DFT results

gadolinium indium oxide (Gd3InO6) [R-3]
functional: Boltzmann equation in r²SCAN
ratio of coherence conductivity κc to total lattice thermal conductivity κL at 300 K (BTE with the r2SCAN functional): 4.21 %
mean phonon Γ/ω (r2SCAN, 300 K): 1.7 %